Simulation summary

FeAsTe in P21/c, (100) surface, 11.2 Å film; WC; E_vac − E_VBM 4.72 eV
AcFBrI, neutral missing actinium atom (VAc) in a sheet, 36-site supercell; HSE06 (remark: doubtful); E_vac − E_VBM 7.08 eV
Ga3Al2NP4, (010) film, about 8 Å thick (on the ordered crystal's own axes); SG4; E_vac − E_VBM 5.45 eV
FeGeOSe in Pca21, no. 29, freestanding sheet, layer count 1; r2SCAN (remark: not the ground state); E_vac − E_VBM 4.63 eV
Cd2ZnS2Te (010) in Cm, no. 8, slab thickness = 6.2 Å; HSE06; E_vac − E_VBM 6.17 eV
Li6AsSb in P-6m2, (11-20) surface, 4.5 Å film; HSE06; E_vac − E_VBM 3.68 eV
Sc2Bi2Sb2Te9, sheet; PBEsol; E_vac − E_VBM 5.11 eV
RbScTe2 (11-20) in R-3m, no. 166, slab thickness = 6.4 Å; HSE06; E_vac − E_VBM 4.42 eV
FeP4, (110) film, about 9 Å thick, with As for the outermost P; LDA; E_vac − E_VBM 5.05 eV
SrCaHgAs2 (110) in Cmc21, no. 36, slab thickness = 12.7 Å; SG4; E_vac − E_VBM 3.01 eV
YScInN3 (010) in Pmmn, no. 59, slab thickness = 11.8 Å; SCAN+rVV10; E_vac − E_VBM 4.01 eV
Ga2Al3As4Sb (010) in Imm2, no. 44, slab thickness = 4.1 Å; HSE06; E_vac − E_VBM 5.39 eV
Cd2CuP2O8 (001) in P-1, no. 2, slab thickness = 6.5 Å; rVV10+U+SOC; E_vac − E_VBM 7.13 eV
KSmS2 in R-3m, (11-20) surface, 4.1 Å film; r2SCAN; E_vac − E_VBM 5.18 eV
Li2InSbSe4 (100) in I-4m2, no. 119, slab thickness = 11.1 Å; r2SCAN; E_vac − E_VBM 4.80 eV
anti-CdCl2-type Cs2O (11-20) in R-3m, no. 166, slab thickness = 12.4 Å; PBE0@PBE; E_vac − E_VBM 3.62 eV
HfSeTe in P21/m, no. 11, freestanding sheet, layer count 1; HSE06+D3(BJ) (remark: doubtful: this k-mesh is coarse for a metal); E_vac − E_VBM 5.23 eV
CsSrBi (100) in P4/nmm, no. 129, slab thickness = 11.4 Å; HSE06; E_vac − E_VBM 3.10 eV
MgGa2Te4 (101) in I-42m, no. 121, slab thickness = 16.1 Å; PBEsol; E_vac − E_VBM 5.25 eV
CdSn2O2Br2 in C2/m, no. 12, freestanding sheet, 3L; HSE06; E_vac − E_VBM 6.26 eV
Na2CrF4 (010) in P21/c, no. 14, slab thickness = 14.0 Å; SCAN+rVV10; E_vac − E_VBM 2.85 eV
Rb2AgBiCl6 (100) in I4/m, no. 87, slab thickness = 7.3 Å; PBEsol; E_vac − E_VBM 6.27 eV
NaZnAsO4 (100) in I-4, no. 82, slab thickness = 7.7 Å; LDA; E_vac − E_VBM 7.13 eV
ZrTiO4 (100) in P-421m, no. 113, slab thickness = 9.4 Å; PBEsol; E_vac − E_VBM 7.45 eV
GeSc2Te4 in I-4m2, (100) surface, 8.8 Å film; r2SCAN; E_vac − E_VBM 4.85 eV
Pb3S2Se (010) in P21/m, no. 11, slab thickness = 4.2 Å; PBEsol; E_vac − E_VBM 4.82 eV
Pb3ZnSTe3 (110) in Amm2, no. 38, slab thickness = 10.3 Å; HSEsol; E_vac − E_VBM 5.12 eV
Ag2TeI4 in I4/m, (100) surface, 12.0 Å film; PBEsol; E_vac − E_VBM 5.97 eV
LiSn3BiTe5 (11-20) in R3m, no. 160, slab thickness = 8.8 Å; LAK; E_vac − E_VBM 4.59 eV
Cu2CdSiS2Se2 (110) in Fmm2, no. 42, slab thickness = 11.1 Å; HISS; E_vac − E_VBM 6.64 eV
Zn5SSe2Te2 (010) in Cm, no. 8, slab thickness = 8.2 Å; HSE06; E_vac − E_VBM 6.08 eV
TeAsCl, neutral missing tellurium atom (VTe) in a sheet, 36-site supercell; HISS (remark: doubtful); E_vac − E_VBM 6.79 eV